{"formula": "pristine RuAl(110)", "case": "C atom (bonded to H, 2 C and Co; one of 5 alike) of intact adsorbed CoCp(CO)2, θ = 1.00 nm⁻²", "xc": "r2SCAN on r2SCAN+rVV10 geometries", "atoms-in-molecules (AIM) charge on C in the ground state [e]": -0.14, "Bader atomic charge q(C) in the core-hole final state, hole charge counted [e]": -1.26, "adsorbate's uptake of Bader electrons in response to core ionisation (overstates the charge transfer)": 0.74, "difference between the highest and lowest initial-state C 1s shifts of like atoms [eV]": 0.23}
{"formula": "pristine AlN(10-10)", "case": "C atom (bonded to 3 H and C) of intact adsorbed EtSH, θ = 1.08 nm⁻²", "xc": "r2SCAN on r2SCAN+rVV10 geometries", "remark": "at best metastable, as a reacted form is lower", "atoms-in-molecules (AIM) charge on C in the ground state [e]": 0.01, "Bader atomic charge q(C) in the core-hole final state, hole charge counted [e]": -1.11, "adsorbate's uptake of Bader electrons in response to core ionisation (overstates the charge transfer)": 0.13}
{"formula": "hydroxylated α-Al2O3(0001), with 15.3 bridging OH per nm²", "case": "C atom (in CH3O3S, which has no bond to the surface; bonded to 3 H and S) of reacted MeSO3H (split into CH3O3S (with no bond to the surface) and H (on O)), coverage 0.73 per nm²", "xc": "r2SCAN on r2SCAN+rVV10 geometries", "remark": "other products may be lower", "atoms-in-molecules (AIM) charge on C in the ground state [e]": -0.15, "Bader atomic charge q(C) in the core-hole final state, hole charge counted [e]": -1.19, "adsorbate's uptake of Bader electrons in response to core ionisation (overstates the charge transfer)": 0.08}
{"formula": "Ru(0001) with 1 ML of H in fcc sites", "case": "C atom (in C10H31N5Ta, which has no bond to the surface; bonded to 3 H and N; one of 10 alike) of reacted Ta(NMe2)5 (turned into C10H31N5Ta (with H from the slab, with no bond to the surface)), θ = 0.99 nm⁻²", "xc": "r2SCAN on r2SCAN+rVV10 geometries", "remark": "other products may be lower; the hole is probably overscreened in this small cell; a charge-transfer final state, so the main line may lie higher", "Bader atomic charge q(C) in the core-hole final state, hole charge counted [e]": -0.78, "adsorbate's uptake of Bader electrons in response to core ionisation (overstates the charge transfer)": 0.66}
{"formula": "OH-terminated amorphous HfO2 (6.7 OH nm⁻²)", "case": "C atom (bonded to H and 2 C) of intact adsorbed acetylacetone (enol), θ = 0.84 nm⁻²", "xc": "r2SCAN on r2SCAN+rVV10 geometries", "remark": "one small patch, and a learned potential made the glass", "atoms-in-molecules (AIM) charge on C in the ground state [e]": 0.06, "Bader atomic charge q(C) in the core-hole final state, hole charge counted [e]": -1.23, "adsorbate's uptake of Bader electrons in response to core ionisation (overstates the charge transfer)": 0.11}
{"formula": "gaseous ethanol (EtOH)", "case": "C atom (bonded to 2 H, O and C), gas phase, single molecule", "xc": "r2SCAN on r2SCAN+rVV10 geometries", "atoms-in-molecules (AIM) charge on C in the ground state [e]": 0.55, "Bader atomic charge q(C) in the core-hole final state, hole charge counted [e]": -0.56}
{"formula": "Ir(111), with a quarter layer of O in fcc hollows (2×2)", "case": "C atom (bonded to 3 H and N; one of 3 alike) of intact adsorbed NMe3, coverage 0.98 per nm²", "xc": "r2SCAN on r2SCAN+rVV10 geometries", "atoms-in-molecules (AIM) charge on C in the ground state [e]": 0.27, "Bader atomic charge q(C) in the core-hole final state, hole charge counted [e]": -0.82, "adsorbate's uptake of Bader electrons in response to core ionisation (overstates the charge transfer)": 0.33}
{"formula": "Si3N4(0001) (β phase, NH2: 6.0 nm⁻², NH: 6.0 nm⁻²)", "case": "C atom (in C4H11NSi; bonded to 3 H and C; one of 2 alike) of the adsorbed product of the step N-SiH2(NEt2)* + H → N-SiH2(NEtCHMe)* + H2 (earlier: SiH2(NEt2)2 binds at N-H and loses NEt2 as HNEt2), θ = 0.67 nm⁻²", "xc": "r2SCAN on r2SCAN+rVV10 geometries", "remark": "the product may have lower forms", "atoms-in-molecules (AIM) charge on C in the ground state [e]": 0.00, "Bader atomic charge q(C) in the core-hole final state, hole charge counted [e]": -1.09, "adsorbate's uptake of Bader electrons in response to core ionisation (overstates the charge transfer)": 0.08, "difference between the highest and lowest initial-state C 1s shifts of like atoms [eV]": 0.13}
{"formula": "gaseous acetylacetone (enol) (Hacac)", "case": "C atom (bonded to O and 2 C; C-O 1.25 Å, C-C 1.43 to 1.50 Å), isolated molecule", "xc": "r2SCAN on r2SCAN+rVV10 geometries", "atoms-in-molecules (AIM) charge on C in the ground state [e]": 0.87, "Bader atomic charge q(C) in the core-hole final state, hole charge counted [e]": -0.29}
{"formula": "bare NiSi(010), in the setting Pnma, whose b is the shortest axis", "case": "C atom (in C2F3O; bonded to 3 F and C) of reacted CF3COOH (split into OH (on Si) and C2F3O (on Ni and Si)), coverage 0.89 per nm²", "xc": "r2SCAN on r2SCAN+rVV10 geometries", "remark": "the thin slab distorts; the surface is metastable, as it has a lower form; other products may be lower", "atoms-in-molecules (AIM) charge on C in the ground state [e]": 1.80, "Bader atomic charge q(C) in the core-hole final state, hole charge counted [e]": 0.79, "adsorbate's uptake of Bader electrons in response to core ionisation (overstates the charge transfer)": 0.62}
{"formula": "pristine rhodium (111) substrate", "case": "C atom (in C2H6Si; bonded to 3 H and Si; one of 2 alike) of reacted SiMe3Cl (split into C2H6Si (on Rh), CH3 (on Rh) and Cl (on Rh)), θ = 1.01 nm⁻²", "xc": "r2SCAN on r2SCAN+rVV10 geometries", "remark": "other products may be lower", "atoms-in-molecules (AIM) charge on C in the ground state [e]": -0.74, "Bader atomic charge q(C) in the core-hole final state, hole charge counted [e]": -1.38, "adsorbate's uptake of Bader electrons in response to core ionisation (overstates the charge transfer)": 0.73, "difference between the highest and lowest initial-state C 1s shifts of like atoms [eV]": 0.12}
{"formula": "Mo(110), with half a layer of O in threefold hollows (2×1)", "case": "C atom (bonded to 3 H and Si; one of 3 alike) of intact adsorbed SiMe3Cl, coverage 0.89 per nm²", "xc": "r2SCAN on r2SCAN+rVV10 geometries", "remark": "at best metastable, as a reacted form is lower; the hole is probably overscreened in this small cell", "Bader atomic charge q(C) in the core-hole final state, hole charge counted [e]": -1.44, "adsorbate's uptake of Bader electrons in response to core ionisation (overstates the charge transfer)": 0.24}
{"formula": "(0001)-oriented wurtzite-phase ZnO, surface-hydroxylated to 5.6 bridging OH groups/nm²", "case": "C atom (in C2H6Al; bonded to 3 H and Al; C-Al 2.00 Å) of reacted AlMe2Cl (split into C2H6Al (on O) and Cl (on Zn)), θ = 0.92 nm⁻²", "xc": "r2SCAN on r2SCAN+rVV10 geometries", "remark": "the slab has an unscreened polarization field; other products may be lower", "atoms-in-molecules (AIM) charge on C in the ground state [e]": -0.70, "Bader atomic charge q(C) in the core-hole final state, hole charge counted [e]": -1.32, "adsorbate's uptake of Bader electrons in response to core ionisation (overstates the charge transfer)": 0.17}
{"formula": "4H-silicon carbide", "sg": "P6_3mc", "case": "Ga at the Si position (Ga(Si)), 4H polytype, charge -1, on the Si site with 4 C at 1.89 to 1.90 Å, atom: C with 3 Si at 1.84 to 1.85 Å and 1 Ga at 2.00 Å, 2.0 Å from the defect", "xc": "DFT (r2SCAN)", "QTAIM atomic charge of C in the ground state [e]": -2.56, "Bader charge difference Δq of C (defective minus pristine crystal) [e]": 0.21}
{"formula": "amorphous SiO2 with 4.1 Si-CH3 per nm²", "case": "C atom (in a molecule with no bond to the surface; bonded to H and 2 C; one of 5 alike) of intact adsorbed aniline, coverage 0.69 per nm²", "xc": "r2SCAN on r2SCAN+rVV10 geometries", "remark": "one small patch, and a learned potential made the glass", "atoms-in-molecules (AIM) charge on C in the ground state [e]": -0.18, "Bader atomic charge q(C) in the core-hole final state, hole charge counted [e]": -1.28, "adsorbate's uptake of Bader electrons in response to core ionisation (overstates the charge transfer)": 0.07, "difference between the highest and lowest initial-state C 1s shifts of like atoms [eV]": 0.29}
{"formula": "OH-terminated amorphous InGaZnO4 (6.9 OH nm⁻²)", "case": "C atom (bonded to 3 H and Al; C-Al 1.97 Å) of intact adsorbed AlMe2Cl, θ = 0.86 nm⁻²", "xc": "r2SCAN on r2SCAN+rVV10 geometries", "remark": "one small patch, and a learned potential made the glass; the surface is metastable, as it has a lower form; a bond of the surface opens", "atoms-in-molecules (AIM) charge on C in the ground state [e]": -0.75, "Bader atomic charge q(C) in the core-hole final state, hole charge counted [e]": -1.35, "adsorbate's uptake of Bader electrons in response to core ionisation (overstates the charge transfer)": 0.10}